Computed values

compound, system, functional, remark, result
Si–O bond cleavage in Si(OH)₂F-OSi(OH)₃ (a cluster model of SiO₂) by H₂PO₄⁻ in aqueous solution, "associative attack at 1 molar etchant, with 3 more water molecules included explicitly", ωB97M-V/SMD//B3LYP-D4, this method missed its lab check, "Gibbs free energy of the reactant complex relative to the separated reactants at 25 °C -17.7 kJ mol⁻¹; ΔG_TS1 relative to the sum of the isolated reactants (Si–O bond making, T = 25 °C) 11.2 kJ mol⁻¹; ΔG of the adduct intermediate with respect to the separate reactants at 25 °C 3.3 kJ mol⁻¹; free-energy change from the separated reactants to the second transition state (Si–O bond scission accompanied by hydrogen transfer) at 25 °C 32.7 kJ mol⁻¹; G_rel of the product complex (25 °C, reference: infinitely separated reactants) 2.0 kJ mol⁻¹"
Si–N bond scission by aqueous HF/CH3COOH in the SiN_x model cluster Si(NHSiH₃)₂F-NHSiH₃, "associative reaction path, 1 M etchant as a preformed complex, 3 added explicit waters", r2SCAN-D4/SMD//B3LYP-D4, this method missed its lab check, "Gibbs free energy of the reactant complex relative to the separated reactants at 25 °C 22.6 kJ mol⁻¹; ΔG_TS1 relative to the sum of the isolated reactants (Si–F bond making, T = 25 °C) 37.0 kJ mol⁻¹; free-energy difference at 25 °C (first intermediate, an adduct, minus separated reactants) 12.8 kJ mol⁻¹; free energy of intermediate 2 (an adduct) with respect to the isolated reactants at 25 °C -14.3 kJ mol⁻¹; Gibbs energy ΔG at 25 °C of the third intermediate (an adduct) referenced to infinitely separated reactants -13.6 kJ mol⁻¹; G(TS3, Si-N breaking) − ΣG(isolated reactants) at 25 °C 2.4 kJ mol⁻¹"
the aqueous cleavage of the Ge-Cl bond of Ge(OH)3-Cl by OH⁻, "3 further explicit waters, etchant at 1 mol/L, associative path", ωB97M-V/C-PCM//B3LYP-D4, this method missed its lab check, "Gibbs free energy of the reactant complex relative to the separated reactants at 25 °C -34.8 kJ mol⁻¹; free-energy difference at 25 °C (first intermediate, an adduct, minus separated reactants) -8.5 kJ mol⁻¹; free energy of intermediate 2 (an adduct) with respect to the isolated reactants at 25 °C -4.5 kJ mol⁻¹; G_rel of the product complex (25 °C, reference: infinitely separated reactants) -96.5 kJ mol⁻¹"
the aqueous cleavage of the V-O bond of VO(OH)2-OVO(OH)2 (a cluster model of V2O5) by F⁻, "3 further explicit waters, etchant at 1 mol/L, a path on which the metal first binds the new group", PBE0-D3(BJ)/SMD//B3LYP-D4, "this method missed its lab check; includes the metal's uptake of water; the metal may hold too few waters; forms with a further bridge, which can be much lower, were left out", "Gibbs free energy of the reactant complex relative to the separated reactants at 25 °C -8.3 kJ mol⁻¹; ΔG_TS1 referenced to the separate reactants (V–F bond making and H transfer, T = 25 °C) 21.1 kJ mol⁻¹; relative Gibbs energy of intermediate 1 (bond intact, new group other than H2O on the metal center, 25 °C, separated reactants = 0) -24.6 kJ mol⁻¹; ΔG(separated reactants → Int2) at 25 °C, with the bond still intact and a new ligand other than water on the metal -1.7 kJ mol⁻¹; G(TS3, V-O breaking) − ΣG(isolated reactants) at 25 °C 22.3 kJ mol⁻¹; G_rel of the product complex (25 °C, reference: infinitely separated reactants) -1.8 kJ mol⁻¹"
H₃PO₄-mediated Si–N bond cleavage in the Si(NHSiH₃)₃-NH₂ cluster model of SiN_x in water, "associative attack at 1 molar etchant, with 3 more water molecules included explicitly", r2SCAN-D4/SMD//B3LYP-D4, this method missed its lab check, "Gibbs free energy of the reactant complex relative to the separated reactants at 25 °C -10.4 kJ mol⁻¹; ΔG_TS1 relative to the sum of the isolated reactants (Si–O bond making, T = 25 °C) 16.5 kJ mol⁻¹; free-energy difference at 25 °C (first intermediate, an adduct, minus separated reactants) -27.5 kJ mol⁻¹; free energy of the hydrogen-transfer transition state TS2 with respect to the isolated reactants at 25 °C -27.5 kJ mol⁻¹; free energy of intermediate 2 (an adduct) with respect to the isolated reactants at 25 °C -31.6 kJ mol⁻¹; G(TS3, Si-N breaking) − ΣG(isolated reactants) at 25 °C -8.3 kJ mol⁻¹"
the aqueous cleavage of the Si-Si bond of Si(SiH3)2(OH)-SiH3 (a cluster model of silicon) by two HF, "3 further explicit waters, etchant at 1 mol/L, its parts already together, associative path", LC-ωPBE-D3(BJ)/SMD//B3LYP-D4, this method missed its lab check, "Gibbs free energy of the reactant complex relative to the separated reactants at 25 °C 34.0 kJ mol⁻¹; Gibbs energy change at 25 °C on going from the separated reactants to transition state 1 (Si-F formation accompanied by 3 H transfers) 73.7 kJ mol⁻¹; free-energy difference at 25 °C (first intermediate, an adduct, minus separated reactants) 72.1 kJ mol⁻¹; G(TS2) − G(separated reactants) for the Si–Si bond-breaking step at 25 °C 122.0 kJ mol⁻¹; free energy of intermediate 2, with the bond cleaved and a new group on the centre, relative to the isolated reactants at 25 °C 110.2 kJ mol⁻¹; G_rel of the product complex (25 °C, reference: infinitely separated reactants) -70.9 kJ mol⁻¹"
"aqueous cleavage of the Si-O bond of Si(OH)-O at a corner of the prism Si6O9, on the edge between its two triangles, whose other corners bear H (a cluster model of SiO2) by HF2⁻", "associative attack at 1 molar etchant, with 3 more water molecules included explicitly", LC-ωPBE-D3(BJ)/SMD//B3LYP-D4, this method missed its lab check, "Gibbs free energy of the reactant complex relative to the separated reactants at 25 °C 17.2 kJ mol⁻¹; ΔG_TS1 relative to the sum of the isolated reactants (Si–F bond making, T = 25 °C) 46.1 kJ mol⁻¹; free-energy difference at 25 °C (first intermediate, an adduct, minus separated reactants) 24.0 kJ mol⁻¹; Gibbs free energy of TS2 (Si–F bond formation with H transfer) relative to the separated reactants at 25 °C 65.0 kJ mol⁻¹; free energy of intermediate 2 (an adduct) with respect to the isolated reactants at 25 °C 57.4 kJ mol⁻¹; G_rel of the product complex (25 °C, reference: infinitely separated reactants) 16.2 kJ mol⁻¹"
water attack on cluster-modeled SiGe (SiF₃-GeH₃) with Si-Ge bond rupture in aqueous solution, "microsolvated by 3 additional waters, in pure water, associative channel", PBE0-D3(BJ)/SMD//B3LYP-D4, this method missed its lab check, "Gibbs free energy of the reactant complex relative to the separated reactants at 25 °C 24.5 kJ mol⁻¹; ΔG_TS1 referenced to the separate reactants (Si–O bond making and H transfer, T = 25 °C) 57.4 kJ mol⁻¹; ΔG of the adduct intermediate with respect to the separate reactants at 25 °C 12.9 kJ mol⁻¹; ΔG_TS2 (Si-Ge breaking + 2 H transfers, T = 25 °C, relative to the free reactants) 75.2 kJ mol⁻¹; G_rel of the product complex (25 °C, reference: infinitely separated reactants) -61.0 kJ mol⁻¹"